Computed values

Task: estimate the PET-OMat-S (machine-learned potential) result for a neutral C vacancy defect (Vac_{C}) in NbC (columbium carbide) [I4/mmm] (biaxially strained by +1.6% in the (001) plane, supercell of 32 atoms, carbon-rich).
Answer: defect formation enthalpy ΔHf -0.1 eV